{"formula": "L12 MnPt3", "xc": "PW91", "density of states within about 0.2 eV of the Fermi energy [states/eV per atom]": 0.811, "average Fermi velocity [10⁵ m/s]": 4.164, "spin polarisation near the Fermi level [%]": 17.62, "largest local magnetic moment (spin contribution) [Bohr magnetons]": 3.851, "experiment": "ordered moment 3.64 μB (Cu3Au type, for Mn)"}
{"formula": "WC-type VC", "case": "biaxial ε∥ = -1%, (0001) plane", "xc": "PBE", "density of states within about 0.2 eV of the Fermi energy [states/eV per atom]": 0.803, "average Fermi velocity [10⁵ m/s]": 2.703, "spin polarisation near the Fermi level [%]": -13.15, "largest local magnetic moment (spin contribution) [Bohr magnetons]": 0.435}
{"formula": "CoPdNiSi6", "sg": "Imm2", "case": "+1.6% uniaxial strain along [010], other dimensions held", "xc": "PBEsol", "density of states within about 0.2 eV of the Fermi energy [states/eV per atom]": 0.194, "total energy per atom referenced to zero strain [meV per atom]": 2.165, "stress along the uniaxial loading direction (positive for tension) [GPa]": 3.188}
{"formula": "tetragonal tantalum phosphide (TaP)", "sg": "#109", "xc": "r2SCAN", "V/N [Å³ per atom]": 15.8}